Calculated properties

We ran B2GP-PLYP-D3(BJ)//ωB97X-D3(BJ) on the gas-phase dissociation SiMe3(StBu) → SiMe2(StBu) + CH3 (remark: not checked against measurements) and found that its bond dissociation energy at 0 K is 3.72 eV.
We ran r²SCAN-D4//ωB97X-D3(BJ) on O atom loss from gaseous SnOI₂ to form SnI₂ (remark: not checked against measurements) and found that its bond dissociation energy at 0 K is 2.72 eV.
When H atom loss from gaseous NiHF to form NiF is calculated with B2GP-PLYP-D3(BJ)//ωB97X-D3(BJ) (remark: not checked against measurements), the bond dissociation energy at 0 K is 2.35 eV.
We ran PBE0-D3(BJ)//ωB97X-D3(BJ) on the gas-phase dissociation Hf(NEtMe)3 → Hf(NEtMe)2 + NEtMe (remark: not checked against measurements) and found that its bond dissociation energy at 0 K is 3.88 eV.
We ran PBE0-D3(BJ)//ωB97X-D3(BJ) on the gas-phase dissociation Ir(MeCp)(CO) → Ir(CO) + MeCp (remark: not checked against measurements; a ground state's spin is unsure) and found that its bond dissociation energy at 0 K is 3.20 eV.
When F atom loss from gaseous ZrF(NH₂) to form Zr(NH₂) is calculated with PBE0-D3(BJ)//ωB97X-D3(BJ) (remark: not checked against measurements; a ground state's spin is unsure), the bond dissociation energy at 0 K is 6.72 eV.
We ran PBE0-D3(BJ)//ωB97X-D3(BJ) on I atom loss from gaseous RhOI₂ to form RhOI (remark: not checked against measurements) and found that its bond dissociation energy at 0 K is 2.01 eV.
When the gas-phase dissociation TeEtCl → TeCl + C2H5 is calculated with ωB97M-V//ωB97X-D3(BJ) (remark: not checked against measurements), the bond dissociation energy at 0 K is 2.15 eV.
When the gas-phase dissociation WO2Et2 → WO2Et + C2H5 is calculated with B2GP-PLYP-D3(BJ)//ωB97X-D3(BJ) (remark: not checked against measurements), the bond dissociation energy at 0 K is 3.28 eV.
When the gas-phase dissociation Pt(CO)2(PF3) → Pt(CO)(PF3) + CO is calculated with r²SCAN-D4//ωB97X-D3(BJ) (remark: not checked against measurements), the bond dissociation energy at 0 K is 1.39 eV.
When the gas-phase dissociation Cu(acac)(NCMe) → Cu(NCMe) + acac (NCMe: acetonitrile, acac: acetylacetonato) is calculated with ωB97M-V//ωB97X-D3(BJ) (remark: not checked against measurements), the bond dissociation energy at 0 K is 4.14 eV.
When H atom loss from gaseous SeHBr to form SeBr is calculated with r²SCAN-D4//ωB97X-D3(BJ) (remark: not checked against measurements), the bond dissociation energy at 0 K is 2.91 eV.
We ran PBE0-D3(BJ)//ωB97X-D3(BJ) on the gas-phase dissociation Rh(CO)(CNMe) → Rh(CO) + CNMe (CNMe: methyl isocyanide) (remark: not checked against measurements) and found that its bond dissociation energy at 0 K is 1.87 eV.
When the gas-phase dissociation GaMe2(NHMe) → GaMe2 + NHMe is calculated with ωB97M-V//ωB97X-D3(BJ) (remark: not checked against measurements), the bond dissociation energy at 0 K is 3.65 eV.
We ran B2GP-PLYP-D3(BJ)//ωB97X-D3(BJ) on the gas-phase dissociation Hf(NMe2)4 → Hf(NMe2)3 + NMe2 (remark: not checked against measurements) and found that its bond dissociation energy at 0 K is 4.19 eV.
We ran r²SCAN-D4//ωB97X-D3(BJ) on the gas-phase dissociation Si(OMe)3(StBu) → Si(OMe)2(StBu) + OCH3 (remark: not checked against measurements) and found that its bond dissociation energy at 0 K is 4.81 eV.
We ran B2GP-PLYP-D3(BJ)//ωB97X-D3(BJ) on the gas-phase dissociation MgCl(NHMe) → Mg(NHMe) + Cl (remark: not checked against measurements) and found that its bond dissociation energy at 0 K is 4.77 eV.
When the gas-phase dissociation SF2 → SF + F is calculated with r²SCAN-D4//ωB97X-D3(BJ) (remark: not checked against measurements), the bond dissociation energy at 0 K is 3.81 eV.
When Br atom loss from gaseous CHClBr₂ to form CHClBr is calculated with PBE0-D3(BJ)//ωB97X-D3(BJ) (remark: not checked against measurements), the bond dissociation energy at 0 K is 2.45 eV.
When H atom loss from gaseous WHCl₅ to form WCl₅ is calculated with r²SCAN-D4//ωB97X-D3(BJ) (remark: not checked against measurements), the bond dissociation energy at 0 K is 1.44 eV.
When the unimolecular gas-phase decomposition of SiH₃SiH to SiH + SiH₃ is calculated with r²SCAN-D4//ωB97X-D3(BJ) (remark: not checked against measurements), the bond dissociation energy at 0 K is 2.48 eV.
We ran r²SCAN-D4//ωB97X-D3(BJ) on the gas-phase dissociation ZrCp(NMe2)3 → Zr(NMe2)3 + Cp (remark: not checked against measurements) and found that its bond dissociation energy at 0 K is 3.87 eV.
We ran ωB97M-V//ωB97X-D3(BJ) on the dissociation of gaseous As(CF₃) into As and CF₃ (remark: not checked against measurements) and found that its bond dissociation energy at 0 K is 2.41 eV.
When the gas-phase dissociation FeF → Fe + F is calculated with ωB97M-V//ωB97X-D3(BJ) (remark: not checked against measurements; a ground state's spin is unsure), the bond dissociation energy at 0 K is 4.49 eV.